When rhombohedral CuInO2 (copper indium oxide) (R3m, rhombohedral) is calculated with WC, the electronic DOS in a window of about ±0.2 eV centered on the Fermi energy is 0.387 states/eV per atom and the average Fermi velocity is 1.859 10⁵ m/s.
We ran AM05+U on rhombohedral Li2ZrMoO6 (R3, rhombohedral) (remark: doubtful) and found that its conduction-band effective mass is 1.68 m_e.
We ran PET-OMat-S+D3(BJ) (machine-learned potential) on monoclinic ordered Ga0.75Al0.25P0.5As0.5 (Cm, monoclinic) (+1.5% [001] uniaxial strain, lateral dimensions fixed) and found that its E_strain is 2.160 meV/atom and its uniaxial stress (+ tensile, − compressive) is 2.106 GPa.
When Y3NiAlS7 (P63) (no spin) is calculated with LDA (remark: doubtful: it includes the strain energy of another functional's geometry), the total energy minus that of the run with ferromagnetic starting moments is 41.30 meV per Ni atom.